Calculated properties

We ran LDA on r²SCAN+rVV10 geometries on a t-Hf₀.₅Zr₀.₅O₂ (101) slab in vacuum (P42/nmc, 6 cation layers) (indexed on a 3.6 × 3.6 × 5.2 Å cell, Hf and Zr in alternate planes, bare, doped with 2 La for Hf and 1 O vacancy per 45 Å² cell, dopants in the middle layers) (remark: not checked against measurements; includes the doped film's leaving its phase) and found that its solution energy (hexagonal La₂O₃ consumed, monoclinic HfO₂ formed) is -0.372 eV per La and its magnitude of the doping-induced change in the vacuum-level step is 0.44 eV. When an unsupported 6-cation-layer HfO₂ (1̄11) slab cleaved from the monoclinic P21/c phase (bare, doped with 1 La for Hf and 1 interstitial H per 44 Å² cell, dopants in the middle layers) is calculated with r²SCAN on r²SCAN+rVV10 geometries (remark: not checked against measurements), the ΔE_sol (host + hexagonal La₂O₃ + H₂O → doped host + monoclinic HfO₂) is 1.089 eV per La and the magnitude of the doping-induced change in the vacuum-level step is 0.63 eV.